Crystal, Case, Method, Remark, Result
Si-N bond breaking in silicon nitride (modeled by the cluster SiF₃-NHSiH₃) by an aqueous F⁻/NH₄⁺ etchant, "with 3 extra water molecules treated explicitly, 1 mol L⁻¹ preassembled etchant, via an associative pathway", PBE0-D3(BJ)/SMD//B3LYP-D4, this method missed its lab check, "Gibbs free energy of the fourth intermediate (adduct) relative to the separated reactants at 25 °C -46.0 kJ/mol; Gibbs energy at 25 °C of the fifth transition state, in which the silicon–nitrogen bond breaks, measured from the separate reactants -26.4 kJ/mol; free energy of the product complex with respect to the isolated reactants at 25 °C -49.0 kJ/mol"
aqueous oxidation of the Si-H bond of Si(NH2)3-H (a cluster model of hydrogen-rich nitride or polysilazane) by H2O2, "microsolvated by 3 additional H2O, c(etchant) = 1 mol/L, oxidation in multiple steps", ωB97M-V/SMD//B3LYP-D4, this method missed its lab check, Gibbs free energy of the fourth intermediate (adduct) relative to the separated reactants at 25 °C -22.4 kJ/mol; free energy of the product complex with respect to the isolated reactants at 25 °C -460.5 kJ/mol